At the r²SCAN+rVV10 level, KYSiS4 (space group P21) shows an average volume per atom of 24.1 A^3/atom.

According to the study of a molecule's splitting in DFT (r²SCAN, on a path from the gas that only a learned potential relaxed), the Sc8InS4(100) surface (space group I4/m, tetragonal) (remark: on (100)) has a H2 dissociation barrier starting from the gas-phase molecule at the r2SCAN level of 0 eV.

At the r²SCAN+rVV10 level, Ta8InTe (space group P4/mmm, tetragonal) shows a mass density of 14.04 g/cm3, an energy above the lowest-energy combination of other phases of 38 meV/atom, a cohesive energy of 7.24 eV/atom and a DOS at EF of 0.75 per eV per atom.

At the r2SCAN meta-GGA level, the Tl4Sr3O5(102) surface (space group P21/m, monoclinic) shows a surface formation energy of 0.16 J m⁻².

According to HSE06 hybrid DFT, AgBiMnTeO6 (space group P21, monoclinic) has a magnetic moment of 0.00 μ_B/atom.

According to r²SCAN+rVV10, MgZnAs2 (space group P21/c, monoclinic) has a magnetic moment of 0.00 μ_B/atom.

At the HSE06 hybrid DFT level, WPN (space group Pnma, orthorhombic) shows a calculated Eg^dir of 1.32 eV, a calculated E_gap with SO coupling of 0.52 eV, a mass density of 10.37 g/cm3 and an energy above the lowest-energy combination of other phases of 75 meV/atom.

According to r2SCAN meta-GGA, the CuZn23O24(100) surface (space group Cmmm, orthorhombic) has a surface formation energy of 0.77 J m⁻².

According to r2SCAN meta-GGA, the Re3Pt4(10-11) surface (space group P63/m, hexagonal) has a surface formation energy of 2.63 J m⁻².

According to r2SCAN meta-GGA, Ti2GeO6 (space group I41/amd, tetragonal) has a mass density of 4.38 g/cm3, an energy above the lowest-energy combination of other phases of 42 meV/atom and a cohesive energy of 6.15 eV/atom.

According to r2SCAN meta-GGA, KYZrO4 (space group Pmc21, orthorhombic) has an enthalpy of formation of -3.36 eV/atom.

At the r2SCAN meta-GGA level, K2Ti3O7 (space group P21/m) shows a G-modulus of 42 GPa and an E of 111 GPa.

At the r2SCAN meta-GGA level, the PrNiSn3(101) surface (space group Cmmm, orthorhombic) (spin-restricted) shows a surface formation energy of 0.97 J m⁻².

At the r2SCAN meta-GGA level, zirconium(IV) nitride (space group Pnma, orthorhombic) shows an enthalpy of formation of -1.81 eV/atom.

At the r²SCAN+rVV10, against HSE06's band edges level, H_i in Cu2BeSiTe4 (space group Pmn21, orthorhombic) shows a donor ionization energy ΔED from the conduction band edge of 0.85 eV and a ΔE_form(H_i, q = +1) at the VBM of 1.79 eV.

According to r2SCAN meta-GGA, Ni3Pt7B (space group Cmcm, orthorhombic) has a K0 of 223 GPa.

At the HSE06 hybrid DFT level, SrBePF (space group P4/nmm, tetragonal) shows an average volume per atom of 16.3 A^3/atom.

At the DFT (PBEsol) level, Sr5ZrNb3Te6 (space group I4/mmm) shows a mass density of 5.71 g/cm3, an energy above the lowest-energy combination of other phases of 91 meV/atom and a DOS at EF of 0.29 per eV per atom.

At the r2SCAN meta-GGA level, TiTaP2 (space group R-3m) shows a G-modulus of 68 GPa and an E of 176 GPa.

According to r2SCAN meta-GGA, Ba2HfOsO6 (space group Fm-3m, cubic) has a calculated energy band gap of 0.00 eV.

According to r2SCAN meta-GGA, CoAuO2 (space group P63/mmc) has a G-modulus of 75 GPa and an E of 200 GPa.

According to r2SCAN meta-GGA, RbY2Au4 (space group I4/mmm) has a K0 of 48 GPa.

According to r2SCAN meta-GGA, RhBO3 (space group R-3c, rhombohedral) has a G-modulus of 118 GPa and an E of 303 GPa.

According to r²SCAN+U, K16CoMo7O32 (space group Pm, monoclinic) has a surface oxygen vacancy formation energy of 0.06 eV.